First-principles data

PET-MAD-S 1.6 (machine-learned potential) predicts that ordered Ta₀.₅Nb₁.₅Ni (Amm2, #38) (-1.6% biaxial strain parallel to (100)) has a volume of 15.4 Å^3/atom.
optB88-vdW gives MgO₄Sc₂ (Cmce, #64) (remark: doubtful) an orientationally averaged effective hole mass (harmonic average) of 2.134 m_0.
SevenNet-0 (machine-learned potential) predicts that GeNb (P6₃/mmc, #194) has a volume of 18.1 Å^3/atom.
DFT (PBEsol) predicts that CGaOY (R3̄m, #166) has an orientationally averaged effective hole mass (harmonic average) of 0.291 m_0, a shear modulus (VRH average) of 98.09 GPa, a Young's modulus E in the Hill approximation of 243.5 GPa, a c11 of 310.4 GPa and a c12 of 77.32 GPa.
r²SCAN-L predicts that MnSnZn (P4/nmm, #129) (remark: not the ground state) has a D(E) averaged from about 0.2 eV below to about 0.2 eV above EF of 0.555 states/eV per atom, an electron spin polarization in an energy window around EF of -25.85 % and a largest single-site spin moment (m_max) of 3.392 μ_B.
r2SCAN meta-GGA predicts that HfMoNiSi2 (I-4m2) (remark: without LO-TO splitting) has an ω_max(Γ) of 513 1/cm.
r2SCAN meta-GGA gives In3NAs2 (P3m1) (-2% biaxial strain in the (10-10) plane) a wavenumber of the lowest-lying optical phonon at the Brillouin zone centre (negative if imaginary) of 32.91 1/cm.
PET-MAD-S 1.6 (machine-learned potential) predicts that Cs3NaS (Pm-3m) has a volume of 64.3 Å^3/atom.
DFT (PBEsol) gives CSiTa₂ (P6₃/mmc, #194) (remark: without LO-TO splitting) an ω_max(Γ) of 648 1/cm.
SOGGA gives AuY₃Zn₂ (P3̄m1, #164) a ΔHf of -0.51 eV/atom.
DFT (PBEsol) gives STeTlY (R3m, #160) a wavenumber of the lowest-lying optical phonon at the Brillouin zone centre (negative if imaginary) of 49.50 1/cm, a mean electronic dielectric constant ε∞ of 9.813, an average κL at 300 K of 1.182 W m⁻¹ K⁻¹, a lattice thermal conductivity perpendicular to the c axis at 300 K of 1.397 W m⁻¹ K⁻¹, an isotopically pure lattice thermal conductivity κ_pure at 300 K, averaged over x, y and z of 1.186 W m⁻¹ K⁻¹ and a long-wavelength refractive index n∞ averaged over polarisation directions of 3.132.
r2SCAN meta-GGA gives calcium disulfide (I4/mcm, #140) a wavenumber of the lowest-lying optical phonon at the Brillouin zone centre (negative if imaginary) of 123.9 1/cm, an average κL at 300 K of 7.005 W m⁻¹ K⁻¹, a lattice thermal conductivity perpendicular to the c axis at 300 K of 7.690 W m⁻¹ K⁻¹, a lattice thermal conductivity in the c direction at 300 K of 5.633 W m⁻¹ K⁻¹ and an isotopically pure lattice thermal conductivity κ_pure at 300 K, averaged over x, y and z of 7.162 W m⁻¹ K⁻¹.
PET-OMat-S (machine-learned potential) predicts that Se₄Sn₃Zn (Amm2, #38) has a shear modulus (VRH average) of 11.71 GPa, a Young's modulus E in the Hill approximation of 30.73 GPa, a Voigt-Reuss-Hill Poisson ratio ν_VRH of 0.312, a longitudinal sound speed in the polycrystalline material of 2.775 km/s, a polycrystalline transverse sound velocity of 1.452 km/s and a Debye temperature (elastic) of 160.1 K.
WC gives ordered Sn₀.₁₂₅Si₀.₈₇₅ (Amm2, #38) (remark: doubtful: the gap is so narrow that the bands may be crossed or inverted) a calculated E_gap of 0.12 eV.
PET-OMat-S (machine-learned potential) predicts that SiTiZr (P4/nmm, #129) has an incompressibility of 123 GPa.
rVV10 gives PdNb2S4Se2 (C2/m) (-1% uniaxial strain along [010]) (remark: without LO-TO splitting) an ω_max(Γ) of 360 1/cm.